Simulation summary

Compound; Symmetry; System; Functional; Remark; Result
4H-SiC; P6_3mc; nitrogen in an interstitial position, with the pure elements as reservoirs; HSE; "a lower state may be missing; not checked against measurements"; "formation energy with the Fermi level at midgap 4.06 eV; ground-state defect charge for EF − EV = Eg/2 0.00 e; defect formation energy of the +2 charge state for EF at the valence band edge 3.03 eV; defect formation energy of the +1 charge state for EF at the valence band edge 3.14 eV; defect formation energy of the 0 charge state for EF at the valence band edge 4.06 eV; defect formation energy of the -1 charge state for EF at the valence band edge 6.11 eV"
gas-phase dissociation GaCl2(NMe2) → GaCl2 + NMe2; -; -; B2GP-PLYP-D3(BJ)//ωB97X-D3(BJ); not checked against measurements; bond dissociation energy at 0 K 3.24 eV
(111)-cut slab of cubic ZrO2 (P-43m) with 5 cationic layers and vacuum on both sides; -; with 2 H2O taken up on each face per 45 Å² cell; r2SCAN on r2SCAN+rVV10 geometries; "not checked against measurements; the film left that phase as it relaxed, and what it became depends on the search; sensitive to the arrangement of H"; absolute difference in E_vac between the top and bottom surfaces 0.24 eV
ScI on the Al-precovered (13.8 atoms nm⁻²), Al/Sc-terminated Al3Sc(111) surface; -; 1.16 nm² cell; r2SCAN+rVV10//rev-vdW-DF2; the same calculation in rev-vdW-DF2 missed its lab check on clean surfaces; "formation energy E_f with respect to solid scandium and gaseous HI and H2 -1.94 eV; ΔE_ads relative to the clean surface (positive = weaker adsorption) 0.61 eV"
the reactant complex of the gas-phase abstraction ReF6 + H → ReF5 + HF; -; triplet; ωB97M-V//ωB97X-D3(BJ); "not checked against measurements; strong spin-orbit coupling is left out"; 298 K enthalpy referenced to the isolated reactants 0.4 kJ/mol
gas-phase reaction Cu(hfac)(vtms) + H2 → CuH(vtms) + Hhfac; -; hfac: hexafluoroacetylacetonato, vtms: vinyltrimethylsilane; ωB97M-V; "not checked against measurements; the saddle lies below the separated products; oxidative addition wasn't searched"; "single-step enthalpy of the transition state relative to separated reactants at 298 K 119.7 kJ/mol; Δ‡G (one step, 298 K, 1 bar, from separated reactants) 153 kJ/mol; Δ‡G (one step, 500 K, 1 bar, from separated reactants) 177 kJ/mol; Δ‡G (one step, 700 K, 1 bar, from separated reactants) 202 kJ/mol; ΔS‡ (298 K, 1 bar), one step, relative to separated reactants -112 J/(mol K)"
bare W(110); -; "MoCl5 adsorbed on a full inhibitor layer of pentanenitrile (bound by BuCN → C5H8N* + ½ H2; 2.7 per nm²), 1.48 nm² cell, gas at 10 Pa"; transition-state theory on rev-vdW-DF2//r2SCAN+rVV10; "not checked against measurements; with estimated vibrations"; log10 θeq of the intact molecule at 400 °C, neglecting reactions -3.6
CsCl-type ScAl(110) with 7.8 O atoms per nm², deposited at random and annealed; -; mean of 2 samples, 128 Å² surface cell; r2SCAN + Boltzmann transport; "this method missed its lab check on pure metals; the bare face reconstructs in this cell"; "complement of the specularity parameter, 1 - p (0 for specular scattering) 0.544; Δρ·d per surface, thick-film limit, averaged over current directions 20.50 μΩ cm nm; dρ/d(1/t) per surface in the thick-film limit, J ∥ [001] 20.17 μΩ cm nm; dρ/d(1/t) per surface in the thick-film limit, J ∥ [1-10] 20.82 μΩ cm nm"
organosilicate glass (SiCOH) with 25% of its bridges as Si-CH2-Si (Si32C16O48H32 model); -; reaction Si-O + NH3 → Si-NH2 + H-O of one molecule with one Si-O bond, at one 1.62 Å bond picked as typical, with the attacked Si bonded to 4 O, and the leaving O to 2 Si at an angle of 136° to the bond; PBE0-D3(BJ) on r2SCAN+rVV10 geometries; the glass is a bond-switching model; "calculated electronic gap of the cell at k = 0 before the gas molecule enters 7.17 eV; calculated HOMO–LUMO gap of the reactant-complex cell at Γ 6.91 eV; calculated Eg (Γ point, TS) 6.97 eV; calculated zone-centre energy gap of the cell at the product geometry 6.79 eV"
amorphous mixed oxide of indium, gallium and zinc in the atomic proportions 4:2:3; -; "In atom (neighbours O at 2.10, 2.11, 2.16, 2.38 and 2.40 Å; H at 1.88 Å; nearest metal Zn at 2.82 Å; 1.88 Å from the defect) at interstitial H (charge -1; as H on metal; nearest metals In at 1.9 Å, Ga at 2.0 Å, Ga at 2.1 Å, Ga at 2.8 Å and Zn at 3.4 Å)"; LAK on r2SCAN geometries; "such values missed their lab check, which had only other elements; a learned potential made the glass; usually not the lowest form at this charge"; "¹¹⁵In nuclear quadrupole coupling constant (C_Q) -138 MHz; EFG tensor asymmetry 0.59"
gas-phase dissociative ionization e⁻ + CF3CF2CHF2 → n-C3F7⁺ + H + 2 e⁻; -; parent molecule: 1,1,1,2,2,3,3-heptafluoropropane; PBE0-D3(BJ)//ωB97X-D3(BJ); -; thermochemical reaction threshold ΔE(0 K) 13.32 eV
gaseous Hf(OMe)4(AsH3); -; name: (arsine)tetramethoxohafnium; PBE0-D3(BJ)//ωB97X-D3(BJ); not checked against measurements; "vertical ionization energy 8.72 eV; AIE (cation rearranges) 7.22 eV; EA (adiabatic, to the rearranged anion) 0.14 eV; vertical detachment energy of the isomerized anion 2.62 eV"
InGaZnO4 in the amorphous phase; -; "O atom (bonded to 1 In and 3 Zn; 3.00 Å from the defect) at interstitial H (charge -1; as a hydroxyl; nearest metals Ga at 2.7 Å, In at 2.8 Å, In at 2.8 Å, Zn at 2.9 Å and In at 2.9 Å)"; r²SCAN; "not checked against measurements; a learned potential made the glass; it may ionize in a larger cell; metals trap two of the electrons, and in HSE06 such forms are almost never as stable as charge +1; without the cell's charged background, about 0.2 eV higher per unit of positive charge; with the core hole its sign may differ"; "initial-state O 1s core-level binding energy shift relative to the O average in the defect-free film -0.14 eV; O 1s BE shift (initial state only, same atom, defective minus pristine) -0.05 eV"
the gas-phase dissociation CHI → CI + H; -; -; PBE0-D3(BJ)//ωB97X-D3(BJ); "not checked against measurements; a ground state's spin is unsure"; bond dissociation energy at 0 K 3.35 eV
Si3Ge (P-4m2) with In on 12.5% of the Ge sites (1.5×10²¹ cm⁻³); -; ordered alloy, periodic array of neutral dopants, at the undoped r2SCAN lattice, no spin-orbit coupling; TASK on r2SCAN geometries; not checked against measurements; "doping-induced shift of the lowest sublevel of the split valence band edge -0.962 eV; Bloch spectral weight of the lowest level of the split VBM 11 %; dopant-induced energy shift of the second-lowest-lying state split from the valence-band edge 0.313 eV; spectral weight in the next-to-lowest level arising from valence band edge splitting 86 %"
gaseous CoI; -; -; ωB97M(2)//PBE0-D3(BJ); spin-orbit coupling is treated only roughly; spin-state splitting EBS-singlet − E_triplet 69.9 kJ/mol